Computed values

r2SCAN+rVV10 predicts that the Nb2O2F3 (001) surface [C2/c] (8.1 Å thick film) has a density of states within about 0.2 eV of the Fermi energy of 0.412 states/eV per atom.
WC predicts that the (100) surface of Mg4RhCu [I422] (6.3 Å film) has a density of states within about 0.2 eV of the Fermi energy of 0.413 states/eV per atom.
DFT-LDA gives the (0001) surface of Pd3Cu [P63/mmc] (8.9 Å film) a density of states within about 0.2 eV of the Fermi energy of 1.287 states/eV per atom.
SG4 predicts that Ti3Ga [Pm-3m] has a density of states within about 0.2 eV of the Fermi energy of 0.944 states/eV per atom.
r2SCAN+SOC predicts that WIr3 [Pmmn] has a density of states within about 0.2 eV of the Fermi energy of 0.577 states/eV per atom.
GGA-PBEsol gives the (001) surface of Sc6Rh5Ge [Immm] (13.7 Å film) a density of states within about 0.2 eV of the Fermi energy of 0.563 states/eV per atom.
r2SCAN+rVV10 predicts that the RhCo (110) surface [I4_1/amd] (7.7 Å thick film) has a density of states within about 0.2 eV of the Fermi energy of 0.895 states/eV per atom, a spin polarisation near the Fermi level of -56.96 % and a largest local magnetic moment (spin contribution) of 2.288 Bohr magnetons.
r²SCAN predicts that the Nb4InB2P (11-20) surface [P-6m2] (4.9 Å thick film) has a density of states within about 0.2 eV of the Fermi energy of 0.509 states/eV per atom.
r²SCAN predicts that Sc3PtNi2 [P4/mmm] has a density of states within about 0.2 eV of the Fermi energy of 0.581 states/eV per atom.
HSE predicts that the iron disilicide (110) surface [P4/mmm] (7.6 Å thick film) has a density of states within about 0.2 eV of the Fermi energy of 0.324 states/eV per atom.
BLYP gives a (10-10) slab of Ca3IrAl3Si2 (approximately 12 Å thick, indexed in the ordered unit cell, with Ba on the outermost Ca sites) a density of states within about 0.2 eV of the Fermi energy of 0.626 states/eV per atom.
HSE predicts that the Co2PtTe6 (11-20) surface [P-31m] (10.0 Å thick film) has a density of states within about 0.2 eV of the Fermi energy of 0.503 states/eV per atom.
HSE gives a (100) slab of SrCu2As2 (approximately 11 Å thick, indexed in the unit cell of the ordered structure) a density of states within about 0.2 eV of the Fermi energy of 0.253 states/eV per atom.
r2SCAN+D3(BJ) predicts that the Ag4Cu (110) surface [P4/mmm] (4.0 Å thick film) (remark: doubtful) has a density of states within about 0.2 eV of the Fermi energy of 0.369 states/eV per atom.
GGA-PBEsol gives the Ti3Co2Al (110) surface [P4/mmm] (6.0 Å thick film) a density of states within about 0.2 eV of the Fermi energy of 0.908 states/eV per atom and a largest local magnetic moment (spin contribution) of 0.000 Bohr magnetons.
AM05 predicts that the Sr6N2OF3 (010) surface [C2/m] (11.1 Å thick film) (remark: doubtful: the average over energy may be far from the value at the Fermi level itself, and can even change the other way) has a density of states within about 0.2 eV of the Fermi energy of 0.185 states/eV per atom.